Simulation summary

A Zr atom (in C6H18N3Zr; bonded to 3 N, and to Ge of the surface) of the adsorbed product of the step Ge-H* + Zr(NMe2)4 → Ge-Zr(NMe2)3* + HNMe2 on Ge(100)-(2×1), with one H on each dimer atom (coverage 0.78 per nm²) was studied in PBEsol ΔSCF on r2SCAN+rVV10 geometries (remark: its lab check passed, but had no case like this; its calibration, in a metal, may not carry over; the product may have lower forms; less sure for a transition metal in a compound), where its Zr 3d5/2 core-level binding energy (CLBE, from the surface's pre-adsorption vacuum level, aligned to one measured peak) equals 184.81 eV.
Within RPBE//rev-vdW-DF2, Al(acac)(CH₃) on the Al/Ru-terminated RuAl(110) surface (acac: acetylacetonate) (remark: the same calculation in rev-vdW-DF2 missed its lab check) is found to have a formation energy (reference phases: Al(s), CH₄(g), H₂O(g), H₂(g)) of 5.04 eV.
Within r2SCAN on r2SCAN+rVV10 geometries, an isolated slab with 5 metal-atom layers built from bulk Fm-3m ZrO₂ in the (111) orientation (NH groups replacing surface oxygen one for one, 2 per 45 Å² on each face) (remark: not checked against measurements; the film left that phase as it relaxed, and what it became depends on the search; the bare film was held to its symmetry) is found to have a reaction energy relative to the bare film per O replaced by NH, with NH₃ consumed and H₂O released (negative if favorable) of 0.851 eV.
Within HSE06 on r2SCAN geometries, an O atom (bonded to 1 Ga and 2 Zn; 3.47 Å from the defect) at interstitial H (charge -1; as a hydroxyl; nearest metals Zn at 2.4 Å, Ga at 2.4 Å, Zn at 2.5 Å, Zn at 2.7 Å and Zn at 2.7 Å) in amorphous GaZnO_x (Ga/Zn = 1/5) (remark: such values missed their lab check; a learned potential made the glass; metals trap two of the electrons, and in HSE06 such forms are almost never as stable as charge +1; includes a lasting rearrangement of the glass) is found to have a ¹⁷O quadrupole coupling C_Q (eQV_zz/h) of 3.46 MHz.
An O atom (bonded to 2 In and 1 Ga; 2.79 Å from the defect) at interstitial H (charge +1; as a hydroxyl; nearest metals Ga at 2.4 Å, Ga at 2.5 Å, Ga at 2.9 Å, Ga at 2.9 Å and In at 3.4 Å) in amorphous In-Ga-Zn oxide (In:Ga:Zn = 2:3:1) was studied in HSE06 on r2SCAN geometries (remark: such values missed their lab check; a learned potential made the glass), where its ¹⁷O quadrupole coupling C_Q (eQV_zz/h) equals 4.88 MHz.
Rh_Ga in monoclinic gallium sesquioxide (neutral defects on octahedrally coordinated Ga sites at 1×10²⁰ cm⁻³) was studied in r2SCAN + T-matrix and Boltzmann transport (remark: this method missed its lab check), where its average mass-only phonon-defect scattering rate at 1.5 THz equals 0.11 ns⁻¹, its average mass-only phonon-defect scattering rate at 2 THz equals 0.46 ns⁻¹, its average mass-only phonon-defect scattering rate at 3 THz equals 3.4 ns⁻¹, its average mass-only phonon-defect scattering rate at 4 THz equals 15 ns⁻¹ and its average mass-only phonon-defect scattering rate at 6 THz equals 9.7 ns⁻¹.
The ligand transfer F* + AlCl(CH3)2 → Cl* + AlF(CH3)2, which hands Cl to a top Zr atom (originally bonded to 6 F) on β-ZrF₄ (1̄11) surface (in-plane supercell area: 1.80 nm2) was studied in r2SCAN+rVV10, where its r(Cl-Zr) at the TS, bond formed equals 2.40 Å, its r(Al-F) at the TS, bond formed equals 1.72 Å, its aluminum-chlorine distance in the transition-state geometry, for the bond that breaks equals 3.48 Å, its fluorine-zirconium distance in the transition-state geometry, for the bond that breaks equals 2.22 Å and its lower bound for the TS imaginary mode (magnitude) equals 41 1/cm.
Interstitial fluorine (Fᵢ) diffusion in NbB₂ (niobium diboride) (P6/mmm, #191) was studied in DFT-r2SCAN (remark: not checked against measurements; the real crystal is probably full of vacancies, unlike this ideal one), where its classical (001) in-plane migration barrier (no ZPE) equals 0.42 eV and its migration energy Em within the (001) plane including zero-point energy equals 0.40 eV.